DFT results

* Cr2B3 (Cmcm): DFT-r2SCAN G 185 GPa, Young modulus 431 GPa
* Sn6Mn6Tm (P6/mmm): DFT-r2SCAN G 50 GPa, Young modulus 119 GPa
* ZnNaP (P4/nmm): DFT-r2SCAN G 30 GPa, Young modulus 75 GPa
* Zn2SnS4 (I-4): DFT-r2SCAN G 26 GPa, Young modulus 65 GPa
* MgCo4Te4O12Br2 (C2/c): r2SCAN+U+rVV10 G 24 GPa, Young modulus 61 GPa
* V9NiO15 (P-1): DFT-r2SCAN G 77 GPa, Young modulus 208 GPa
* ZnSc3C (Pm-3m): DFT-r2SCAN G 73 GPa, Young modulus 177 GPa
* MoHfP (P-62m): DFT-r2SCAN G 129 GPa, Young modulus 322 GPa
* SnK2As2S6 (P-3): r2SCAN+rVV10 G 19 GPa, Young modulus 48 GPa
* RhMoTi3 (I4mm): DFT-r2SCAN G 37 GPa, Young modulus 103 GPa
* Sn2GaGd (Cmcm): DFT-r2SCAN G 35 GPa, Young modulus 88 GPa
* ordered Hg0.125Cd0.875Te (F-43m): r2SCAN+rVV10 G 14 GPa, Young modulus 37 GPa
* Al4NiNd (Cmcm): DFT-r2SCAN G 65 GPa, Young modulus 159 GPa
* ScNdO3 (Pnma): r2SCAN+U G 88 GPa, Young modulus 227 GPa
* Au4In3Sn2Sb (P3m1): r2SCAN+rVV10 G 15 GPa, Young modulus 41 GPa
* RbNaCdO2 (C2/m): DFT-r2SCAN G 21 GPa, Young modulus 53 GPa
* Ag3La5 (I4/mcm): DFT-r2SCAN G 7 GPa, Young modulus 21 GPa
* Mn4LaSi2 (P4_2/mnm): DFT-r2SCAN G 63 GPa, Young modulus 151 GPa
* Mn3AuN (Pm-3m): DFT-r2SCAN G 91.4 GPa, Young modulus 228 GPa
* Ti9C2N4 (P-3c1): DFT-r2SCAN G 121 GPa, Young modulus 310 GPa
* Ni3Ti7 (P4/mmm): DFT-r2SCAN G 62 GPa, Young modulus 162 GPa
* MnLiO4 (P2_1/c): r2SCAN+rVV10 G 20 GPa, Young modulus 51 GPa
* LiHC2O2 (P2_1/c): r2SCAN+rVV10 G 11 GPa, Young modulus 29 GPa
* Rb2ThAs2O8 (P2_1/c): r2SCAN+rVV10 G 33 GPa, Young modulus 83 GPa